{"compound": "bare Ru(0001)", "system": "reaction C2H5S* → C2H5* + S* at a full inhibitor layer of ethanethiol (bound by EtSH → C2H5S* + ½ H2; 6.3 per nm²), 1.57 nm² cell", "method": "transition-state theory on r2SCAN+rVV10", "remark": "this method missed its lab check on layers' densities and losses; the loss may only thin the layer; the product can fall back, so it assumes a further step that takes 1 s; the products may lie far above their lowest places; with estimated vibrations", "log10 of the net rate per site in s⁻¹, ignoring competing reactions (150 °C)": 0.6, "log10 of the net rate per site in s⁻¹, ignoring competing reactions (250 °C)": 0.4, "log10 of the net rate per site in s⁻¹, ignoring competing reactions (350 °C)": 0.3, "log10 of the net rate per site in s⁻¹, ignoring competing reactions (450 °C)": 0.2}
{"compound": "bare tungsten(110)", "system": "reaction [C4H11O3P]* + Mo(cht)(CO)3 → [C4H11O3P]Mo(cht)(CO)2* + CO (Mo(cht)(CO)3 = tricarbonyl(cycloheptatriene)molybdenum) at a full inhibitor layer of butylphosphonic acid (bound by BuPO3H2 → PC4H10O3* + ½ H2; 5.4 per nm²), surface cell area 1.48 nm²", "method": "r2SCAN+rVV10", "remark": "not checked against measurements; from a constrained structure, not a true saddle", "transition-state energy (relative to the separated reactants) [eV]": 5.63, "activation barrier (from the adsorbed state) [eV]": 6.30}
{"compound": "bare Cu(110)", "system": "MoO2Cl2 adsorbed on a full inhibitor layer of (dimethylamino)trimethylsilane (bound by SiMe3(NMe2) → SiC5H14N* + ½ H2; 1.9 per nm²), 1.08 nm² cell", "method": "r2SCAN+rVV10", "shortest distance from the molecule's O to the surface's Cu [Å]": 1.89, "shortest distance from the molecule's Mo to an inhibitor's C [Å]": 2.18, "height of the precursor's Mo above the undisturbed layer's top heavy atom [Å]": -1.2, "net Bader charge of the adsorbed molecule [e]": -0.64}
{"compound": "amorphous Al2O3 surface bearing 7.2 OH groups per nm²", "system": "reaction O-H* + Si3H8 → O-SiH(SiH3)2* + H2, surface cell area 1.11 nm²", "method": "r2SCAN+rVV10", "remark": "this method missed its lab check on barriers; a higher saddle may lie on the way; an unconfirmed saddle; includes a surface proton's move; one patch of a glass that a learned potential made; other bonds change too; the slab has a lower form", "activation barrier (from the adsorbed state) [eV]": 1.17}
{"compound": "pristine amorphous HfO2", "system": "reaction Ru(EtCp)2 → Ru(EtCp)* + EtCp* (Ru(EtCp)2 = bis(ethylcyclopentadienyl)ruthenium), 1.19 nm² supercell, gas pressure 10 Pa", "method": "transition-state theory on HSE06-D3(BJ)//r2SCAN+rVV10", "remark": "r2SCAN+rVV10 missed its lab check on sticking probabilities; a lower path may exist; crowded by its periodic images; one patch of a glass that a learned potential made", "Arrhenius activation energy of the reaction from the adsorbed state (250 °C) [eV]": 2.48, "log10 of the rate constant of the reaction from the adsorbed state in s⁻¹ (250 °C)": -10.7, "log10 of the forward rate per site in s⁻¹, ignoring the reverse reaction (250 °C)": -10.8}
{"compound": "amorphous SiO2 surface bearing 4.1 OH groups per nm²", "system": "(tert-butylimido)tris(dimethylamido)tantalum adsorbed on a full inhibitor layer of (dimethylamino)trimethylsilane (bound by SiMe3(NMe2) + H* → SiC3H9* + C2H7N; 2.8 per nm²), surface cell area 1.45 nm²", "method": "transition-state theory on ωB97M-V//r2SCAN+rVV10", "remark": "not checked against measurements; one patch of a glass that a learned potential made; the slab has a lower form; with estimated vibrations", "log10 of the rate constant of molecular desorption in s⁻¹ (150 °C)": 11.7}
{"compound": "clean TiN(100) surface", "system": "reaction [C4H9S]* + AlH3(NMe3) → H* + [C4H9S]AlH2(NMe3) (AlH3(NMe3) = trihydrido(trimethylamine)aluminium) at a full inhibitor layer of butanethiol (bound by BuSH → C4H9S* + ½ H2; 5.6 per nm²), less one molecule per cell,, surface cell area 1.78 nm²", "method": "rev-vdW-DF2//r2SCAN+rVV10", "remark": "not checked against measurements; from a constrained structure, not a true saddle; the products lie above the transition state; the reference layer relaxed to a lower form; the top may be a constrained point on the way into the layer", "transition-state energy (relative to the separated reactants) [eV]": 0.22}
{"compound": "a-Si3N4 with 4.3 F/nm² and 4.3 NH/nm²", "system": "reaction F* + Hf(MeCp)2Me(OMe) → OMe* + Hf(MeCp)2MeF (Hf(MeCp)2Me(OMe) = methoxo(methyl)bis(methylcyclopentadienyl)hafnium), surface cell area 1.16 nm²", "method": "r2SCAN+rVV10", "remark": "its edge-sharing tetrahedra may be unusually reactive; one patch of a glass that a learned potential made; the slab has a lower form", "length of the new O-Si bond in the product [Å]": 1.62}